## cubic perovskite MnTlCl3
r2SCANh results
calculated band gap: 4.8 eV